- an extra Ge atom in amorphous sp²-bonded BN, Fermi level at mid-gap: r2SCAN (remark: not checked against measurements; the glass is a bond-switching model; no lower charge was tried; the guest binds to a flaw of the glass in some cells) most stable charge state 0.00 e
- amorphous Al<sub>2</sub>O<sub>3</sub>/amorphous InGaZnO<sub>4</sub> heterostructure, O atom (bonded to 3 Al at 1.77 to 1.95 Å; 2.9 Å from the defect's centre; 2.7 Å into the amorphous Al2O3 from the interface) at an O vacancy with added S (charge 0; 5.3 Å into the amorphous Al2O3 from the interface) in a stack: HSE06 ΔSCF (remark: atoms' shifts narrowly missed their lab check; one small model of the interface) core-level O 1s binding-energy shift (relative to the mean line inside the amorphous Al2O3 without the defect) -0.39 eV
- wurtzite gallium mononitride (space group P6<sub>3</sub>mc, No. 186), Cd-for-Ga substitution (Cd<sub>Ga</sub>), charge 0, spin 1/2, about Cs symmetry, nucleus: N with 3 Ga at 1.94 to 1.95 Å and 1 Cd at 2.26 Å, with the most spin: r2SCAN on HSE06 geometries quadrupole coupling eQVzz/h of ¹⁴N 1.94 MHz, net spin on the atom (in its Voronoi cell) 0.365 electrons
- amorphous In-Ga mixed oxide with a molar In-to-Ga ratio of 1:1, In atom (bonded to 5 O; 3.36 Å from the defect) at an O vacancy (charge 0; the missing O was bonded to 3 Ga; nearest metals Ga at 1.5 Å, Ga at 1.6 Å, Ga at 2.4 Å, In at 3.4 Å and Ga at 3.4 Å): HSE06 on r2SCAN geometries (remark: such values missed their lab check, which had only other elements; a learned potential made the glass) quadrupole coupling C_Q of ¹¹⁵In 280 MHz
- Ce(H<sub>2</sub>PO<sub>4</sub>)<sub>2</sub>(H<sub>2</sub>O)<sub>6</sub>+ = Ce(HPO<sub>4</sub>)(H<sub>2</sub>PO<sub>4</sub>)(H<sub>2</sub>O)<sub>4</sub> + 2 H<sub>2</sub>O + H+ (aqueous), ligand, in any protonation state: phosphate: PBE0-D3(BJ)/SMD//B3LYP-D4 with no outer waters and a literature proton hydration energy (remark: the same calculation in ωB97M-V/SMD missed its lab check; the method's mean absolute error on like measurements is 4.1 log units) pKa at 25 °C 4.1
- H<sub>2</sub>O* + O* → 2 OH* reaction on rhodium (211) predosed to 7.5 O per nm², periodic surface cell of 1.07 square nanometres: harmonic transition-state theory on RPBE//rev-vdW-DF2 (remark: the layer rearranges into a higher form than its reference, and a lower one may exist) log10 of the forward rate constant in s⁻¹ (200 °C, per site at unit coverages) 9.9, log10 of the forward rate constant in s⁻¹ (300 °C, per site at unit coverages) 10.2, log10 of the forward rate constant in s⁻¹ (400 °C, per site at unit coverages) 10.5, log10 of the backward rate constant in s⁻¹ (300 °C, per site at unit coverages) 5.6
- Si-H scission in the SiGe cluster model SiH<sub>2</sub>(GeH<sub>3</sub>)-H by H2O, assisted by H<sub>3</sub>PO<sub>4</sub>, in water, 3 extra explicit H2O, [etchant] = 1 M, direct route, no adduct: ωB97M-V/C-PCM//B3LYP-D4 (remark: this method missed its lab check) Gibbs energy barrier at 25 °C (largest rise from the reactants or any minimum reached first) 146.8 kJ/mol, log10 of the Eyring rate per bond in s⁻¹ (25 °C, 1 mol/L of etchant) -12.9
- Mo–(CH<sub>3</sub>)<sub>3</sub>CN bond scission step Mo((CH<sub>3</sub>)<sub>3</sub>CN)2(N(CH<sub>3</sub>)<sub>2</sub>)2* → Mo((CH<sub>3</sub>)<sub>3</sub>CN)(N(CH<sub>3</sub>)<sub>2</sub>)2* + (CH<sub>3</sub>)<sub>3</sub>CN* on an Mo(321) surface carrying 7.8 H atoms nm⁻², periodic surface cell of 1.67 square nanometres: harmonic transition-state theory on RPBE//rev-vdW-DF2 (remark: may be too fast, as any rise to the separated fragments isn't counted) log10 of the reaction probability per collision from the gas (300 °C, if the layer doesn't block it) -12.4
- m-zirconium(IV) oxide, complex of a Ga-for-Zr substitution and a Ga-for-Zr substitution (Ga<sub>Zr</sub>–Ga<sub>Zr</sub>), charge -1, spin 1/2, about C1 symmetry, nucleus: Zr with 7 O at 2.03 to 2.29 Å, 2.2 Å from the atom with the most spin: r2SCAN on HSE06 geometries (remark: this charge is never the stable one) quadrupole coupling eQVzz/h of ⁹¹Zr 30.1 MHz, net spin on the atom (in its Voronoi cell) -0.009 electrons
- single Y atom on Se-deficient freestanding monolayer 1T-PtSe<sub>2</sub>, with a closest pair of Se atoms removed from the top and bottom surfaces, adsorbed state, 46-atom supercell of the sheet: HSE06+rVV10 on r2SCAN+rVV10 geometries highest filled level relative to the vacuum (on the atom's side) -5.22 eV, lowest empty level relative to the vacuum (on the atom's side) -4.45 eV
- monoclinic hafnium(IV) oxide, complex of a W-for-Hf substitution and an Al-for-Hf substitution (W<sub>Hf</sub>–Al<sub>Hf</sub>), charge 0, spin 1/2, about C1 symmetry, nucleus: O with 1 W at 2.16 Å, 2 Hf at 2.16 to 2.37 Å, 1 Al at 2.18 Å and 1 O at 2.47 Å, 2.16 Å from the atom with the most spin: PBEsol on HSE06 geometries isotropic ¹⁷O hyperfine coupling a 0.42 MHz, axial ¹⁷O hyperfine coupling b (A∥ = a + 2b) -3.92 MHz, quadrupole coupling eQVzz/h of ¹⁷O 2.10 MHz, net spin on the atom (in its Voronoi cell) 0.028 electrons
- a Si dangling bond (backed by three Si) near the interface of HfSiO4 on Si(001), 0.6 Å into the Si from interface 1, the upper (001) face of Si against HfSiO4, total charge 0, reaction: among the atoms of Si• + HCl, a step that breaks Cl-H and forms Si-H: r2SCAN (remark: one path at one site in one model; a more direct path may be much lower; only H's modes are counted; not checked against measurements) zero-point correction to the forward barrier (with hydrogen) -0.076 eV, zero-point correction to the forward barrier (with deuterium) -0.054 eV, zero-point correction to the reverse barrier (with hydrogen) -0.106 eV, zero-point correction to the reverse barrier (with deuterium) -0.075 eV, zero-point correction to the reaction energy (with hydrogen) 0.030 eV, zero-point correction to the reaction energy (with deuterium) 0.021 eV
- amorphous mixed oxide of indium, gallium and zinc in the atomic proportions 1:2:1, H atom (neighbours Ga at 1.58 Å (which has 3 O); nearest O at 2.45 and 2.64 Å) at an O vacancy with one H 2.0 Å away (charge 0; as H on metal; the missing O was bonded to 2 Ga and 1 Zn; the metals nearest to the vacant site are Ga at 1.6 Å, Zn at 2.1 Å, Ga at 2.3 Å, Ga at 3.1 Å and Zn at 3.1 Å): r2SCAN (remark: not checked against measurements; a learned potential made the glass; this form is never the stable one in HSE06) isotropic ¹H hyperfine coupling 40.6 MHz, principal ¹H hyperfine value (smallest in size) 37.3 MHz, principal ¹H hyperfine value (middle in size) 38.7 MHz, principal ¹H hyperfine value (largest in size) 45.7 MHz
- GaF3(01-12) with one added GaF3 unit, reaction Ga* + 3 F* + 3 HI(g) → GaI3(g) + 3 HF(g) at the added Ga atom (originally bonded to 6 F), 2.01 nm² cell: ωB97M-V//r2SCAN+rVV10 (remark: r2SCAN+rVV10 missed its lab check on which materials etch) overall reaction energy per atom removed 1.08 eV
- solid Lu(hmds)(C10H9)2 (C10H9 has SMILES Cc1cc2cccc[c-]2c1), molecular crystal, sp. gr. P21/c, Z(primitive) = 4, assumed isotypic with the Gd analogue: r2SCAN-D4//rev-vdW-DF2 (remark: the same calculation in rev-vdW-DF2 missed its lab check on differences between like compounds) static sublimation energy (no vibrations) 131.0 kJ/mol, sublimation enthalpy at 298 K (estimated as the static energy minus 2RT) 126.1 kJ/mol, D4 dispersion part of the static sublimation energy 96.8 kJ/mol
- amorphous InGaZnO4 of low density (4.75 g/cm³), Zn atom (bonded to 3 O; 2.50 Å from the defect) at two interstitial H from a split H2 (charge 0; as one H on metal and a hydroxyl; the metals nearest to either H are Zn at 1.6 Å, Ga at 2.5 Å, Zn at 2.5 Å, Ga at 3.2 Å and In at 3.7 Å): HSE06 on r2SCAN geometries (remark: such values missed their lab check; a learned potential made the glass) quadrupole coupling C_Q of ⁶⁷Zn 55.2 MHz